Calculated properties

compound, space group, case, method, remark, work function [eV], observed
gamma-MnO2 (001), "C2/m, No. 12", 15.0 Å slab, DFT-PBEsol, not the ground state; doubtful, 6.70, "MnO2 (β, P42/mnm): work function = 5.38 eV (pyrolytic, high vacuum after heat treatment)"
Y6SbTe3S2 (010), "C2/m, No. 12", 18.5 Å slab, DFT-HSE06, -, 2.80, -
Na2TaVSe4 (11-20), "P-6m2, No. 187", 6.9 Å slab, r²SCAN+D3(BJ)-ATM, -, 3.73, -
SrCu2Si2, I4/mmm, "(100) surface, 4.1 Å film", DFT-r2SCAN, -, 3.38, -
Mg5Sn2 (010), "Ibam, No. 72", 14.1 Å slab, r²SCAN+rVV10, -, 3.79, -
RuTlOCl4, -, "Te substitutional on Cl in a sheet, 1 in every 16 substituted", DFT-r2SCAN, doubtful, 6.59, -
YCo2P2 (100), "P4/nmm, No. 129", 7.7 Å slab, DFT-PBEsol, -, 4.14, -
TaCo (110), "Cmcm, No. 63", 4.2 Å slab, r²SCAN+SOC, -, 4.07, -
Zr2TiGa2 (101), "P4/mbm, No. 127", 8.3 Å slab, DFT-PBEsol, -, 3.72, -
LaNiBN (100), "P4/nmm, No. 129", 7.4 Å slab, DFT-PBEsol, -, 3.03, -
Au2Al, -, "(110)-oriented film, roughly 8 Å in thickness, outermost Al sites occupied by Mg", HSEsol, doubtful, 4.26, -
Ti4AuIn3, P4/mmm, "(110) surface, 8.3 Å film", DFT-HSE06, -, 4.18, -
MgY2Se3, -, "(001)-oriented film, ca. 9 Å thick, in the ordered crystal's own setting, outermost Y sites occupied by Dy", DFT-PBEsol, -, 2.35, -
Y3PS2, P-3m1, "(11-20) surface, 7.8 Å film", DFT-PBEsol, -, 3.10, -
Nb2RuCo3 (10-10), "P63/mmc, No. 194", 12.4 Å slab, DFT-HSE06, doubtful, 3.97, -
CrAl3 (0001), "P63/mmc, No. 194", 4.5 Å slab, DFT-r2SCAN, doubtful, 4.36, -
V4W3Cr, P4/mmm, "(110) surface, 4.3 Å film", HISS, -, 4.80, -
Ni5Al (010), "Pmmn, No. 59", 11.1 Å slab, DFT-PBEsol, -, 4.63, -
MgHfZrAg (110), "P4mm, No. 99", 4.5 Å slab, mTASK, -, 2.80, -
La3Pt2NiSn3, -, "(10-10) film, about 13 Å thick (on the ordered crystal's own axes), with Lu for the outermost La", SOGGA, -, 3.69, -
Fe3Pt2Pd, -, "(101)-oriented film, film thickness ca. 10 Å, Miller indices {301} in the underlying tetragonal lattice, Mn substitution at the outermost Pt positions", DFT-HSE06, -, 4.15, -
Cu6Zn5Ge, P2/m, "(001) surface, 12.7 Å film", DFT-HSE06, -, 4.65, -
InGeTe3 (100), "P21/m, No. 11", 11.1 Å slab, DFT (LDA), -, 4.96, -
Ta2NbAsP2, -, "(010)-oriented film, ~15 Å slab cut parallel to {10-10} of the hexagonal parent structure, with W occupying the outermost Ta sites", DFT-HSE06, -, 4.54, -
Hf2TiNbN4 (11-20), "R3m, No. 160", 4.7 Å slab, r²SCAN+D3(BJ), -, 3.43, -
TiMn2Ga3, -, "(100)-oriented film, film thickness ca. 8 Å, Miller indices {110} in the underlying tetragonal lattice, Sn substitution at the outermost Ga positions", SOGGA, -, 4.01, -
Pt7Sn3 (100), "C2/m, No. 12", 7.6 Å slab, N12, -, 4.24, -
Ta8Zn, -, "(110) film, about 14 Å thick, with Ti for the outermost Ta", DFT-HSE06, doubtful, 3.85, -
WSTe, -, "In substitutional on W (6-fold site) in a sheet, 1 in every 12 substituted", HLE16, -, 6.07, -
Hf2TaSSe5, Cm, "sheet, 1 layer", DFT (LDA), -, 5.23, -
MgAg2Cu (100), "I4/mmm, No. 139", 4.0 Å slab, DFT-PBEsol, doubtful, 3.97, -
Ta7Cr6 (10-11), "R-3m, No. 166", 8.4 Å slab, HSEsol, -, 4.12, -